First-principles data

Task: estimate the HSE06+D3(BJ) result for a two-dimensional crystal of Ni₃GeTe₂ (180°-twisted bilayer, Te-on-Ge stacking).
Answer: density of states within about 0.2 eV of the Fermi level 0.383 states/eV per atom

Q: What does r2SCAN+rVV10 give for a two-dimensional crystal of Ni₂SnTe₂ (parallel bilayer, Te-on-Te stacking)?
A: The density of states within about 0.2 eV of the Fermi level is 0.600 states/eV per atom.